Relaxed structures from a DFT study of atomic I adsorbed on Ru(0001) precovered with 0.6 cymene per nm²

They can include metastable forms and reference structures, such as a clean host or a free molecule. Learned potentials proposed many of the starting structures, and made any amorphous part.

A slab (C10H14IRu100), relaxed in rev-vdW-DF2 with the first 50 atoms held:
125
Lattice="13.5531 0 0 -6.7765 11.7373 0 0 0 25" pbc="T T F"
Ru 0 1.565 6
Ru 2.711 1.565 6
Ru 5.421 1.565 6
Ru 8.132 1.565 6
Ru 10.842 1.565 6
Ru -1.355 3.912 6
Ru 1.355 3.912 6
Ru 4.066 3.912 6
Ru 6.777 3.912 6
Ru 9.487 3.912 6
Ru -2.711 6.26 6
Ru 0 6.26 6
Ru 2.711 6.26 6
Ru 5.421 6.26 6
Ru 8.132 6.26 6
Ru -4.066 8.607 6
Ru -1.355 8.607 6
Ru 1.355 8.607 6
Ru 4.066 8.607 6
Ru 6.776 8.607 6
Ru -5.421 10.955 6
Ru -2.711 10.955 6
Ru 0 10.955 6
Ru 2.711 10.955 6
Ru 5.421 10.955 6
Ru 1.355 0.782 8.138
Ru 4.066 0.782 8.138
Ru 6.777 0.782 8.138
Ru 9.487 0.782 8.138
Ru 12.198 0.782 8.138
Ru 0 3.13 8.138
Ru 2.711 3.13 8.138
Ru 5.421 3.13 8.138
Ru 8.132 3.13 8.138
Ru 10.843 3.13 8.138
Ru -1.355 5.477 8.138
Ru 1.355 5.477 8.138
Ru 4.066 5.477 8.138
Ru 6.777 5.477 8.138
Ru 9.487 5.477 8.138
Ru -2.711 7.825 8.138
Ru 0 7.825 8.138
Ru 2.711 7.825 8.138
Ru 5.421 7.825 8.138
Ru 8.132 7.825 8.138
Ru -4.066 10.172 8.138
Ru -1.355 10.172 8.138
Ru 1.355 10.172 8.138
Ru 4.066 10.172 8.138
Ru 6.777 10.172 8.138
Ru -0.003 1.566 10.276
Ru 2.707 1.57 10.278
Ru 5.419 1.569 10.287
Ru 8.132 1.57 10.284
Ru 10.844 1.569 10.271
Ru -1.358 3.909 10.268
Ru 1.353 3.916 10.268
Ru 4.07 3.916 10.267
Ru 6.771 3.917 10.278
Ru 9.487 3.91 10.266
Ru -2.707 6.261 10.278
Ru -0.001 6.258 10.277
Ru 2.709 6.263 10.279
Ru 5.421 6.263 10.251
Ru 8.127 6.262 10.28
Ru -4.073 8.606 10.286
Ru -1.355 8.604 10.278
Ru 1.351 8.61 10.279
Ru 4.062 8.611 10.278
Ru 6.77 8.599 10.276
Ru -5.428 10.954 10.28
Ru -2.714 10.957 10.263
Ru 0.005 10.957 10.278
Ru 2.711 10.956 10.276
Ru 5.415 10.954 10.269
Ru 1.313 0.806 12.331
Ru 6.818 0.806 12.333
Ru 9.489 0.774 12.343
Ru 12.2 0.777 12.342
Ru 0.003 3.132 12.342
Ru 2.676 3.119 12.327
Ru 8.158 3.095 12.339
Ru 10.853 3.119 12.332
Ru -1.34 5.48 12.339
Ru 1.321 5.455 12.328
Ru 9.532 5.467 12.335
Ru -2.704 7.783 12.329
Ru -0.008 7.81 12.333
Ru 8.159 7.834 12.345
Ru 1.363 10.186 12.333
Ru 4.068 10.218 12.331
Ru 6.769 10.198 12.33
Ru 4.06 0.813 12.361
Ru 5.424 3.099 12.351
Ru 4.041 5.466 12.355
Ru 6.832 5.461 12.44
Ru 2.66 7.852 12.357
Ru 5.418 7.851 12.384
Ru -4.095 10.159 12.362
Ru -1.327 10.157 12.358
C 5.466 4.752 14.369
H 2.286 7.712 14.441
C 4.257 5.553 14.494
H 9.577 5.57 14.538
C 6.862 6.758 14.468
C 5.673 7.595 14.549
H 5.356 3.679 14.617
C 6.785 5.321 14.584
C 4.38 6.989 14.591
I -2.699 10.949 14.573
H 7.809 7.243 14.747
H 7.967 3.543 14.768
H 3.374 5.083 14.939
H 5.79 8.601 14.962
C 3.207 7.78 15.092
H 3.447 8.841 15.232
C 7.817 4.491 15.342
C 9.17 5.171 15.497
H 9.921 4.463 15.875
H 2.848 7.354 16.047
H 9.118 6.027 16.189
H 6.345 3.52 16.659
C 7.274 4.104 16.729
H 8.014 3.498 17.271
H 7.067 5.007 17.326

A slab (C10H14IRu100), relaxed in rev-vdW-DF2 with the first 50 atoms held:
125
Lattice="13.5531 0 0 -6.7765 11.7373 0 0 0 25" pbc="T T F"
Ru 0 1.565 6
Ru 2.711 1.565 6
Ru 5.421 1.565 6
Ru 8.132 1.565 6
Ru 10.842 1.565 6
Ru -1.355 3.912 6
Ru 1.355 3.912 6
Ru 4.066 3.912 6
Ru 6.777 3.912 6
Ru 9.487 3.912 6
Ru -2.711 6.26 6
Ru 0 6.26 6
Ru 2.711 6.26 6
Ru 5.421 6.26 6
Ru 8.132 6.26 6
Ru -4.066 8.607 6
Ru -1.355 8.607 6
Ru 1.355 8.607 6
Ru 4.066 8.607 6
Ru 6.776 8.607 6
Ru -5.421 10.955 6
Ru -2.711 10.955 6
Ru 0 10.955 6
Ru 2.711 10.955 6
Ru 5.421 10.955 6
Ru 1.355 0.782 8.138
Ru 4.066 0.782 8.138
Ru 6.777 0.782 8.138
Ru 9.487 0.782 8.138
Ru 12.198 0.782 8.138
Ru 0 3.13 8.138
Ru 2.711 3.13 8.138
Ru 5.421 3.13 8.138
Ru 8.132 3.13 8.138
Ru 10.843 3.13 8.138
Ru -1.355 5.477 8.138
Ru 1.355 5.477 8.138
Ru 4.066 5.477 8.138
Ru 6.777 5.477 8.138
Ru 9.487 5.477 8.138
Ru -2.711 7.825 8.138
Ru 0 7.825 8.138
Ru 2.711 7.825 8.138
Ru 5.421 7.825 8.138
Ru 8.132 7.825 8.138
Ru -4.066 10.172 8.138
Ru -1.355 10.172 8.138
Ru 1.355 10.172 8.138
Ru 4.066 10.172 8.138
Ru 6.777 10.172 8.138
Ru 4.065 8.608 10.247
Ru -0.001 1.565 10.271
Ru 2.71 1.566 10.278
Ru 5.417 1.563 10.275
Ru 8.137 1.566 10.278
Ru 10.843 1.568 10.268
Ru -1.357 3.912 10.274
Ru 1.352 3.913 10.28
Ru 4.058 3.918 10.282
Ru 6.78 3.917 10.279
Ru 9.498 3.918 10.27
Ru -2.711 6.258 10.274
Ru -0.002 6.261 10.262
Ru 2.716 6.262 10.279
Ru 5.419 6.26 10.275
Ru 8.133 6.26 10.268
Ru -4.065 8.606 10.271
Ru -1.356 8.606 10.279
Ru 1.358 8.611 10.28
Ru 6.777 8.609 10.277
Ru 0 10.946 10.281
Ru -5.418 10.956 10.284
Ru -2.71 10.955 10.279
Ru 2.709 10.954 10.277
Ru 5.423 10.955 10.278
Ru 1.365 0.802 12.337
Ru 4.032 0.764 12.339
Ru 6.78 0.76 12.35
Ru 9.517 0.803 12.329
Ru 12.19 0.83 12.329
Ru 0.003 3.124 12.342
Ru 2.688 3.135 12.338
Ru 10.861 3.13 12.339
Ru 1.321 5.45 12.328
Ru -1.358 5.474 12.338
Ru 6.809 5.49 12.33
Ru 9.494 5.492 12.338
Ru -2.713 7.826 12.342
Ru -0.041 7.814 12.329
Ru 8.171 7.796 12.329
Ru -4.042 10.169 12.337
Ru -1.363 10.153 12.339
Ru 5.405 3.143 12.35
Ru 8.156 3.143 12.354
Ru 4.054 5.445 12.351
Ru 2.672 7.8 12.411
Ru 5.451 7.806 12.364
Ru 1.319 10.178 12.35
Ru 4.065 10.206 12.366
Ru 6.819 10.194 12.365
H 7.173 10.405 14.204
C 3.962 7.143 14.418
C 2.746 9.26 14.418
C 5.227 7.849 14.524
C 3.993 9.997 14.527
I 6.792 2.35 14.58
C 2.695 7.823 14.557
C 5.247 9.289 14.604
H 3.98 6.074 14.694
H 1.831 9.814 14.694
H 6.064 7.286 14.938
H 3.929 11.003 14.939
H 1.481 6.097 15.048
H 0.591 7.641 15.042
C 6.503 10.01 15.072
H 12.459 0.305 15.23
H 7.848 8.278 15.209
C 1.557 7.17 15.295
C 7.486 9.114 15.83
C 6.222 11.303 15.843
H 0.398 0.03 16.136
H -5.185 9.702 16.118
H 1.707 7.26 16.387
H 7.022 8.707 16.742
H 5.638 11.097 16.754

A slab (C10H14IRu100), relaxed in rev-vdW-DF2 with the first 50 atoms held:
125
Lattice="13.5531 0 0 -6.7765 11.7373 0 0 0 25" pbc="T T F"
Ru 0 1.565 6
Ru 2.711 1.565 6
Ru 5.421 1.565 6
Ru 8.132 1.565 6
Ru 10.842 1.565 6
Ru -1.355 3.912 6
Ru 1.355 3.912 6
Ru 4.066 3.912 6
Ru 6.777 3.912 6
Ru 9.487 3.912 6
Ru -2.711 6.26 6
Ru 0 6.26 6
Ru 2.711 6.26 6
Ru 5.421 6.26 6
Ru 8.132 6.26 6
Ru -4.066 8.607 6
Ru -1.355 8.607 6
Ru 1.355 8.607 6
Ru 4.066 8.607 6
Ru 6.776 8.607 6
Ru -5.421 10.955 6
Ru -2.711 10.955 6
Ru 0 10.955 6
Ru 2.711 10.955 6
Ru 5.421 10.955 6
Ru 1.355 0.782 8.138
Ru 4.066 0.782 8.138
Ru 6.777 0.782 8.138
Ru 9.487 0.782 8.138
Ru 12.198 0.782 8.138
Ru 0 3.13 8.138
Ru 2.711 3.13 8.138
Ru 5.421 3.13 8.138
Ru 8.132 3.13 8.138
Ru 10.843 3.13 8.138
Ru -1.355 5.477 8.138
Ru 1.355 5.477 8.138
Ru 4.066 5.477 8.138
Ru 6.777 5.477 8.138
Ru 9.487 5.477 8.138
Ru -2.711 7.825 8.138
Ru 0 7.825 8.138
Ru 2.711 7.825 8.138
Ru 5.421 7.825 8.138
Ru 8.132 7.825 8.138
Ru -4.066 10.172 8.138
Ru -1.355 10.172 8.138
Ru 1.355 10.172 8.138
Ru 4.066 10.172 8.138
Ru 6.777 10.172 8.138
Ru 2.709 6.26 10.249
Ru -0.001 1.563 10.278
Ru 2.713 1.57 10.285
Ru 5.424 1.568 10.28
Ru 8.133 1.567 10.275
Ru 10.841 1.569 10.268
Ru -1.358 3.913 10.267
Ru 1.362 3.916 10.281
Ru 4.062 3.917 10.27
Ru 6.778 3.915 10.269
Ru 9.49 3.908 10.271
Ru -2.707 6.257 10.282
Ru 0.005 6.261 10.28
Ru 5.422 6.26 10.28
Ru 8.131 6.258 10.276
Ru -4.068 8.602 10.279
Ru -1.352 8.607 10.285
Ru 1.359 8.602 10.273
Ru 4.072 8.607 10.278
Ru 6.781 8.607 10.28
Ru -5.424 10.954 10.279
Ru -2.708 10.955 10.263
Ru 0.006 10.955 10.278
Ru 2.714 10.955 10.268
Ru 5.42 10.956 10.276
Ru 1.318 0.798 12.325
Ru 6.819 0.807 12.333
Ru 9.49 0.777 12.341
Ru 12.198 0.768 12.337
Ru -0.026 3.101 12.338
Ru 2.716 3.098 12.343
Ru 5.448 3.121 12.33
Ru 8.129 3.132 12.343
Ru 10.831 3.125 12.332
Ru 6.814 5.448 12.33
Ru -1.397 5.469 12.337
Ru 9.482 5.48 12.343
Ru -2.709 7.776 12.332
Ru 8.145 7.809 12.333
Ru 1.362 10.208 12.326
Ru 4.064 10.222 12.326
Ru 6.77 10.189 12.332
Ru 4.069 0.812 12.364
Ru 1.314 5.442 12.438
Ru 4.084 5.467 12.361
Ru -0.027 7.833 12.355
Ru 5.474 7.845 12.365
Ru 2.717 7.864 12.37
Ru -4.09 10.156 12.36
Ru -1.324 10.158 12.36
C 1.289 6.978 14.364
H 5.898 7.678 14.369
H 0.163 2.945 14.502
C 2.52 4.866 14.467
C 3.788 5.584 14.51
C 2.525 7.727 14.523
C 1.25 5.541 14.584
C 3.77 7.027 14.581
H 0.362 7.53 14.618
I -2.719 10.946 14.574
H 2.56 3.804 14.75
H -0.854 5.306 14.865
H 2.471 8.741 14.929
H 4.64 5.065 14.96
C 4.995 7.75 15.056
H 4.805 8.813 15.248
C 0.078 4.978 15.381
C 0.056 3.461 15.487
H -0.896 3.113 15.912
H 5.389 7.272 15.971
H 0.878 3.081 16.116
C 0.071 5.591 16.794
H -0.002 6.687 16.764
H 0.995 5.324 17.333
H -0.784 5.209 17.371

A slab (C10H14IRu100), relaxed in rev-vdW-DF2 with the first 50 atoms held:
125
Lattice="13.5531 0 0 -6.7765 11.7373 0 0 0 25" pbc="T T F"
Ru 0 1.565 6
Ru 2.711 1.565 6
Ru 5.421 1.565 6
Ru 8.132 1.565 6
Ru 10.842 1.565 6
Ru -1.355 3.912 6
Ru 1.355 3.912 6
Ru 4.066 3.912 6
Ru 6.777 3.912 6
Ru 9.487 3.912 6
Ru -2.711 6.26 6
Ru 0 6.26 6
Ru 2.711 6.26 6
Ru 5.421 6.26 6
Ru 8.132 6.26 6
Ru -4.066 8.607 6
Ru -1.355 8.607 6
Ru 1.355 8.607 6
Ru 4.066 8.607 6
Ru 6.776 8.607 6
Ru -5.421 10.955 6
Ru -2.711 10.955 6
Ru 0 10.955 6
Ru 2.711 10.955 6
Ru 5.421 10.955 6
Ru 1.355 0.782 8.138
Ru 4.066 0.782 8.138
Ru 6.777 0.782 8.138
Ru 9.487 0.782 8.138
Ru 12.198 0.782 8.138
Ru 0 3.13 8.138
Ru 2.711 3.13 8.138
Ru 5.421 3.13 8.138
Ru 8.132 3.13 8.138
Ru 10.843 3.13 8.138
Ru -1.355 5.477 8.138
Ru 1.355 5.477 8.138
Ru 4.066 5.477 8.138
Ru 6.777 5.477 8.138
Ru 9.487 5.477 8.138
Ru -2.711 7.825 8.138
Ru 0 7.825 8.138
Ru 2.711 7.825 8.138
Ru 5.421 7.825 8.138
Ru 8.132 7.825 8.138
Ru -4.066 10.172 8.138
Ru -1.355 10.172 8.138
Ru 1.355 10.172 8.138
Ru 4.066 10.172 8.138
Ru 6.777 10.172 8.138
Ru -0.012 1.571 10.274
Ru 2.708 1.573 10.276
Ru 5.43 1.573 10.272
Ru 8.132 1.565 10.277
Ru 10.836 1.564 10.269
Ru -1.355 3.914 10.276
Ru 1.352 3.911 10.277
Ru 4.065 3.912 10.285
Ru 6.777 3.918 10.285
Ru 9.489 3.915 10.27
Ru -2.708 6.257 10.272
Ru -0.003 6.262 10.264
Ru 2.715 6.264 10.272
Ru 5.418 6.265 10.275
Ru 8.129 6.258 10.268
Ru -4.061 8.598 10.274
Ru -1.359 8.606 10.277
Ru 1.355 8.608 10.276
Ru 4.065 8.609 10.25
Ru 6.774 8.611 10.278
Ru 5.419 10.949 10.28
Ru -5.429 10.952 10.288
Ru -2.708 10.952 10.277
Ru -0.009 10.96 10.284
Ru 2.706 10.96 10.275
Ru 6.789 0.8 12.334
Ru 9.487 0.823 12.334
Ru 12.185 0.815 12.328
Ru -0.01 3.144 12.339
Ru 5.435 3.145 12.339
Ru 8.137 3.125 12.342
Ru 10.842 3.129 12.34
Ru 2.704 3.172 12.338
Ru 6.805 5.443 12.338
Ru -1.352 5.48 12.343
Ru 1.326 5.455 12.33
Ru 9.499 5.464 12.333
Ru -2.687 7.807 12.337
Ru -0.03 7.808 12.33
Ru 8.174 7.793 12.33
Ru -1.338 10.145 12.334
Ru -4.057 10.152 12.348
Ru 1.306 10.203 12.347
Ru 6.774 10.176 12.344
Ru 1.33 0.793 12.352
Ru 4.088 0.795 12.35
Ru 4.065 5.432 12.354
Ru 2.687 7.816 12.355
Ru 5.481 7.808 12.444
Ru 4.058 10.2 12.386
C 4.143 7.112 14.375
C 2.933 7.914 14.495
H 8.252 7.943 14.511
C 5.54 9.118 14.454
H 0.96 10.022 14.538
H 4.033 6.039 14.622
C 5.462 7.68 14.584
C 3.06 9.351 14.605
C 4.351 9.954 14.552
I -4.059 11.735 14.578
H 6.488 9.602 14.735
H 6.65 5.907 14.768
H 2.053 7.444 14.945
H 4.471 10.96 14.964
C 1.897 10.134 15.145
H 2.121 11.204 15.232
C 6.502 6.857 15.337
C 7.854 7.543 15.475
H 8.613 6.84 15.845
H 1.614 9.739 16.137
H 7.807 8.402 16.165
H 5.046 5.89 16.67
C 5.971 6.479 16.731
H 6.719 5.882 17.273
H 5.763 7.386 17.322
